Calculated properties

Calculations on OsBi4Br2 (C2/m, No. 12) with r2SCAN+rVV10 yield a density of 8.84 g/cm3, an energy above the convex hull of competing phases of 86 meV atom⁻¹ and a cohesive energy of 3.33 eV per atom.
Calculations on Nd3Pt3Bi4 (R3m, No. 160) with r²SCAN yield a density of 10.99 g/cm3, an energy above the convex hull of competing phases of 187 meV atom⁻¹ and a DOS(EF) of 0.61 per eV per atom.
Calculations on magnesium orthotellurate (R3, No. 146) with r2SCAN+rVV10 yield a density of 4.69 g/cm3, an energy above the convex hull of competing phases of 6 meV atom⁻¹ and a cohesive energy of 4.89 eV per atom. Measurements on Mg3TeO6 (rhombohedral Mg3TeO6 type, R-3) find a density of 4.47 g/cm³ (X-ray density).
With r²SCAN, we obtain for V2MoZn (Fm-3m, No. 225) a density of 7.67 g/cm3, a cohesive energy of 4.17 eV per atom and a DOS(EF) of 0.034 per eV per atom.